DFT results

[r2SCAN] ordered TiCl1.5Br1.5, isolated sheet (remark: doubtful): ionization potential = 5.76 eV
[PBEsol] ordered W0.5Mo0.5Se2, isolated sheet: ionization potential = 5.29 eV
[HSE06] InSe (indium monoselenide), isolated sheet: ionization potential = 6.45 eV
[r2SCAN+rVV10] ordered BiGaSe0.5TeS1.5, isolated sheet (remark: doubtful): ionization potential = 5.55 eV
[PBEsol] Cd2SSe, sheet (remark: doubtful): ionization potential = 4.80 eV
[PBE] BiSbTe3, isolated sheet, ε_biax = +0.5% in plane: ionization potential = 5.16 eV
[PBE] WSSe, isolated sheet (remark: doubtful): ionization potential = 5.76 eV
[PBEsol] Sb2Se2Te, sheet, +1.5% biaxial strain in its plane (remark: doubtful): ionization potential = 5.53 eV
[revTPSS] W3MoS7Te, sheet, -1.2% biaxial strain in its plane (remark: doubtful): ionization potential = 5.28 eV
[PBE0@PBE] ZrAsBr, isolated sheet, uniaxial strain εyy = +2.4%, y in-plane and ⊥ shortest lattice vector (remark: doubtful): ionization potential = 5.77 eV
[PW91+SOC] MoSTe, isolated sheet (remark: doubtful): ionization potential = 4.43 eV
[PBEsol] Ge2MoCrTe6, isolated sheet, ε_biax = -1% in plane: ionization potential = 4.97 eV
[LDA] TiSe2 (titanium diselenide), isolated sheet, in the SnSe2 lattice: ionization potential = 5.74 eV
[WC] GaTe (gallium telluride), isolated sheet: ionization potential = 5.36 eV
[PBE+D3(BJ)] BiSb3Se2Te4, isolated sheet: ionization potential = 5.05 eV
[revPBE] GaSe (gallium selenide), isolated sheet, ε_biax = +2% in plane: ionization potential = 5.62 eV
[rev-vdW-DF2] Hf2TiS3Se3, sheet, +3% biaxial strain in its plane: ionization potential = 6.08 eV
[PBEsol] Bi2SbAsSe3Te3, isolated sheet (remark: doubtful): ionization potential = 5.47 eV
[PBE] ZnBi2Te4, isolated sheet, ε_biax = +3.6% in plane: ionization potential = 5.34 eV
[r2SCAN] SnSe (tin selenide), isolated sheet, ε_biax = +2.4% in plane: ionization potential = 5.00 eV
[PBE] MoCl3 (molybdenum trichloride), isolated sheet, ε_biax = +1.2% in plane: ionization potential = 5.35 eV
[r2SCAN] WO2 (tungsten dioxide), isolated sheet: ionization potential = 6.62 eV
[PBE] ordered SnS0.5Se0.5, isolated sheet: ionization potential = 4.23 eV
[PBEsol] CoNi2Cl6, isolated sheet: ionization potential = 6.19 eV
[PW91] SnZnSSe, isolated sheet, uniaxial strain εyy = -2%, y in-plane and ⊥ shortest lattice vector (remark: doubtful): ionization potential = 4.91 eV
[revPBE] BiAsS3, isolated sheet: ionization potential = 5.82 eV
[r2SCAN+D3(BJ)] CaCl2 (calcium chloride), isolated sheet, +3% in-plane uniaxial strain perpendicular to the shortest lattice vector, other dimensions fixed: ionization potential = 8.49 eV
[PBE] BP (boron phosphide), isolated sheet: ionization potential = 5.13 eV
[PBE] InSbSe2Te, sheet, on the lattice of BiSbSe2Te (remark: doubtful): ionization potential = 5.72 eV
[PBE] SnSSe, sheet (remark: doubtful): ionization potential = 6.40 eV
[PBE0@PBE] In4Ga2Se5S, isolated sheet, ε_biax = +1.5% in plane (remark: doubtful): ionization potential = 6.73 eV
[LDA] MoSSe, isolated sheet: ionization potential = 5.83 eV